C54-TiSi₂(001), restructured from the clean surface, after adsorbing 7.7 Br per nm², surface area of 1.57 nm² per cell; r2SCAN+rVV10 (remark: a rebuilt layer, which a real surface needn't reach; from a provisional projection); mean Br-Ti ICOHP (added Br bonded to 1 Ti) -3.87 eV; mean Br-Ti bond order ICOBI (added Br bonded to 1 Ti) 0.83